Computed values

amorphous Ga-Zn-O with Ga:Zn = 1:5, O atom (of those within 4 Å) whose 1s level changes most at interstitial H (charge -1) by HSE06 ΔSCF on r²SCAN geometries (remark: not checked against measurements; a learned potential made the glass; some sites include a lasting rearrangement of the glass; most sites probably have a lower form) => scatter (1σ) of the core-level O 1s binding-energy shift (over 8 sites) 0.60 eV
amorphous indium gallium zinc oxide with an atomic ratio of In:Ga:Zn = 4:2:3, O atom (of those within 4 Å) whose 1s level changes most at interstitial H (charge -1) by r²SCAN ΔSCF (remark: not checked against measurements; a learned potential made the glass; some sites include a lasting rearrangement of the glass; most sites probably have a lower form) => scatter (1σ) of the core-level O 1s binding-energy shift (over 23 sites) 0.41 eV
amorphous InGaZnO4 (cooled at 3 K/ps), O atom (of those within 4 Å) whose 1s level changes most at an O vacancy (charge +2) by HSE06 ΔSCF on r²SCAN geometries (remark: not checked against measurements; a learned potential made the glass; some sites aren't minima in HSE06; some sites include a lasting rearrangement of the glass) => scatter (1σ) of the core-level O 1s binding-energy shift (over 28 sites) 0.35 eV
amorphous In2O3, O atom (of those within 4 Å) whose 1s level changes most at an O vacancy (charge +2) by LAK ΔSCF on r²SCAN geometries (remark: not checked against measurements; a learned potential made the glass; some sites aren't minima in HSE06; some sites include a lasting rearrangement of the glass) => scatter (1σ) of the core-level O 1s binding-energy shift (over 16 sites) 0.43 eV
amorphous indium gallium zinc oxide with an atomic ratio of In:Ga:Zn = 2:3:1, O atom (of those within 4 Å) whose 1s level changes most at an O vacancy holding one H (charge -1; with two electrons trapped on metals) by HSE06 ΔSCF on r²SCAN geometries (remark: not checked against measurements; a learned potential made the glass; most sites may ionize in a larger cell; some sites include a lasting rearrangement of the glass; most sites are probably less stable than at charge +1) => scatter (1σ) of the core-level O 1s binding-energy shift (over 6 sites) 0.54 eV
amorphous In-Ga-Zn oxide (In:Ga:Zn = 5:1:6), O atom (of those within 4 Å) whose 1s level changes most at an O vacancy (charge +2) by HSE06 ΔSCF on r²SCAN geometries (remark: not checked against measurements; a learned potential made the glass; some sites aren't minima in HSE06; some sites include a lasting rearrangement of the glass) => scatter (1σ) of the core-level O 1s binding-energy shift (over 16 sites) 0.52 eV
amorphous Ga-Zn-O with Ga:Zn = 5:1, O atom (of those within 4 Å) whose 1s level changes most at an O vacancy (charge +2) by r²SCAN ΔSCF (remark: not checked against measurements; a learned potential made the glass; some sites include a lasting rearrangement of the glass) => scatter (1σ) of the core-level O 1s binding-energy shift (over 7 sites) 0.58 eV
amorphous In-Ga-O with In:Ga = 1:1, O atom (of those within 4 Å) whose 1s level changes most at an O vacancy holding one H (charge -1; with two electrons trapped on metals) by r²SCAN ΔSCF (remark: not checked against measurements; a learned potential made the glass; some sites may ionize in a larger cell; most sites are probably less stable than at charge +1) => scatter (1σ) of the core-level O 1s binding-energy shift (over 10 sites) 0.27 eV
amorphous Ga-Zn oxide (Ga:Zn = 1:2), hydroxyl's O at interstitial H (charge -1; with two electrons trapped on metals) by HSE06 ΔSCF on r²SCAN geometries (remark: a learned potential made the glass; some sites may ionize in a larger cell; some sites include a lasting rearrangement of the glass; most sites are probably less stable than at charge +1) => scatter (1σ) of the core-level O 1s binding-energy shift (over 8 sites) 0.62 eV
amorphous In-Ga-O with In:Ga = 2:1, O atom (of those within 4 Å) whose 1s level changes most at an O vacancy (charge +2) by LAK ΔSCF on r²SCAN geometries (remark: not checked against measurements; a learned potential made the glass; some sites aren't minima in HSE06; some sites include a lasting rearrangement of the glass) => scatter (1σ) of the core-level O 1s binding-energy shift (over 7 sites) 0.38 eV
amorphous In-Ga-Zn oxide (In:Ga:Zn = 1:1:4), O atom (of those within 4 Å) whose 1s level changes most at an O vacancy holding one H (charge -1; with two electrons trapped on metals) by r²SCAN ΔSCF (remark: not checked against measurements; a learned potential made the glass; most sites may ionize in a larger cell; some sites include a lasting rearrangement of the glass; most sites are probably less stable than at charge +1) => scatter (1σ) of the core-level O 1s binding-energy shift (over 12 sites) 0.54 eV
amorphous indium gallium zinc oxide with an atomic ratio of In:Ga:Zn = 2:2:1, O atom (of those within 4 Å) whose 1s level changes most at interstitial H (charge -1) by r²SCAN ΔSCF (remark: not checked against measurements; a learned potential made the glass; some sites aren't minima in HSE06; some sites include a lasting rearrangement of the glass; most sites probably have a lower form) => scatter (1σ) of the core-level O 1s binding-energy shift (over 32 sites) 0.44 eV
amorphous In-Zn-O with In:Zn = 2:1, O atom (of those within 4 Å) whose 1s level changes most at an O vacancy holding one H (charge +1) by HSE06 ΔSCF on r²SCAN geometries (remark: not checked against measurements; a learned potential made the glass; some sites include a lasting rearrangement of the glass) => scatter (1σ) of the core-level O 1s binding-energy shift (over 6 sites) 0.32 eV
amorphous indium gallium zinc oxide with an atomic ratio of In:Ga:Zn = 1:3:6, O atom (of those within 4 Å) whose 1s level changes most at an O vacancy (charge +2) by HSE06 ΔSCF on r²SCAN geometries (remark: not checked against measurements; a learned potential made the glass; some sites aren't minima in HSE06; some sites include a lasting rearrangement of the glass) => scatter (1σ) of the core-level O 1s binding-energy shift (over 17 sites) 0.49 eV
amorphous indium gallium zinc oxide with an atomic ratio of In:Ga:Zn = 3:2:1, O atom (of those within 4 Å) whose 1s level changes most at an O vacancy holding one H (charge +1) by HSE06 ΔSCF on r²SCAN geometries (remark: not checked against measurements; a learned potential made the glass; some sites include a lasting rearrangement of the glass) => scatter (1σ) of the core-level O 1s binding-energy shift (over 6 sites) 0.66 eV
amorphous indium gallium zinc oxide with an atomic ratio of In:Ga:Zn = 10:1:1, O atom (of those within 4 Å) whose 1s level changes most at interstitial H (charge -1) by LAK ΔSCF on r²SCAN geometries (remark: not checked against measurements; a learned potential made the glass; some sites include a lasting rearrangement of the glass; most sites probably have a lower form) => scatter (1σ) of the core-level O 1s binding-energy shift (over 15 sites) 0.48 eV